We ran rev-vdW-DF2 on the reaction SiF4* → SiF3* + F* on Si-terminated C49-TiSi2(021) (axes a < c < b) (remark: DFT didn't follow the whole path) and found that its F-Si distance in the transition state (breaking bond) is 1.73 Å, its magnitude of the transition state's imaginary frequency (rigid slab) is 58 cm-1, its net Bader charge on the adsorbate in the transition state is -0.42 e and its zero-point correction to the forward barrier is -0.03 eV.
We ran rev-vdW-DF2 on the reaction SiF* → F* + Si* on Ir(211) and found that its F-Si distance in the transition state (breaking bond) is 2.41 Å, its magnitude of the transition state's imaginary frequency (rigid slab) is 146 cm-1, its net Bader charge on the adsorbate in the transition state is 0.33 e and its zero-point correction to the forward barrier is -0.04 eV.
We ran rev-vdW-DF2 on the reaction SiF* → F* + Si* on Mo/Si-terminated tetragonal MoSi2(110) and found that its F-Si distance in the transition state (breaking bond) is 2.33 Å, its magnitude of the transition state's imaginary frequency (rigid slab) is 151 cm-1, its net Bader charge on the adsorbate in the transition state is -0.36 e and its zero-point correction to the forward barrier is -0.03 eV.
We ran rev-vdW-DF2 on the decomposition SiF2* → SiF* + F* over Si-terminated IrSi(011), indexed with b < a < c and found that its F-Si distance in the transition state (breaking bond) is 2.27 Å, its magnitude of the transition state's imaginary frequency (rigid slab) is 92 cm-1, its net Bader charge on the adsorbate in the transition state is 0.19 e and its zero-point correction to the forward barrier is -0.03 eV.
We ran rev-vdW-DF2 on the reaction SiF* + H* → HF* + Si* on Si-terminated MnP-type RhSi(011) (axes b < a < c) and found that its F-Si distance in the transition state (breaking bond) is 2.00 Å, its F-H distance in the transition state (forming bond) is 1.18 Å, its magnitude of the transition state's imaginary frequency (rigid slab) is 841 cm-1, its net Bader charge on the adsorbate in the transition state is 0.31 e and its zero-point correction to the forward barrier is -0.10 eV.
We ran rev-vdW-DF2 on SiHF2(a) → SiHF(a) + F(a) on CoSi(100)-Co/Si and found that its F-Si distance in the transition state (breaking bond) is 2.21 Å, its magnitude of the transition state's imaginary frequency (rigid slab) is 146 cm-1, its net Bader charge on the adsorbate in the transition state is -0.50 e and its zero-point correction to the forward barrier is -0.04 eV.
We ran rev-vdW-DF2 on dissociation of adsorbed SiF3 into SiF2* and F* on Si-terminated Mo5Si3(110) and found that its F-Si distance in the transition state (breaking bond) is 2.16 Å, its magnitude of the transition state's imaginary frequency (rigid slab) is 111 cm-1, its net Bader charge on the adsorbate in the transition state is -0.74 e and its zero-point correction to the forward barrier is -0.03 eV.
When *SiHF → *SiH + *F over Mo(321) is calculated with rev-vdW-DF2, the F-Si distance in the transition state (breaking bond) is 2.07 Å, the magnitude of the transition state's imaginary frequency (rigid slab) is 185 cm-1, the net Bader charge on the adsorbate in the transition state is -0.84 e and the zero-point correction to the forward barrier is -0.02 eV.
We ran rev-vdW-DF2 on the reaction SiF* + H* → HF* + Si* on Ni/Si-terminated NiSi(010) (axes b < a < c) and found that its F-Si distance in the transition state (breaking bond) is 2.04 Å, its F-H distance in the transition state (forming bond) is 1.12 Å, its magnitude of the transition state's imaginary frequency (rigid slab) is 790 cm-1, its net Bader charge on the adsorbate in the transition state is 0.23 e and its zero-point correction to the forward barrier is -0.09 eV.
When dissociation of adsorbed SiH2F into SiH2* and F* on Si-terminated NbSi2(10-12) is calculated with rev-vdW-DF2 (remark: the surface itself rearranges), the F-Si distance in the transition state (breaking bond) is 1.77 Å, the magnitude of the transition state's imaginary frequency (rigid slab) is 64 cm-1, the net Bader charge on the adsorbate in the transition state is -0.67 e and the zero-point correction to the forward barrier is -0.02 eV.